Computed values

Crystal; Symmetry; Functional; Result
CuFeC; P-1; r²SCAN; "maximum atomic magnetic moment μ_max 2.82 μ_B; saturation magnetic polarisation Js 0.93 T; magnitude of the spin polarization at the Fermi level 47 %; energy of the lowest non-ferromagnetic order relative to the ferromagnetic state 37 meV per magnetic atom"
delafossite silver chromite; R-3m; r2SCAN+U; "maximum atomic magnetic moment μ_max 2.47 μ_B; saturation magnetic polarisation Js 0.00 T; energy of the lowest non-ferromagnetic order relative to the ferromagnetic state -3.6 meV per magnetic atom"
Cr2AuSbO4; P3; r2SCAN+U+rVV10; average volume per atom 13.5 Å3/atom
Ti2NbAl2; P21/m; r²SCAN; ΔHf -0.39 eV/atom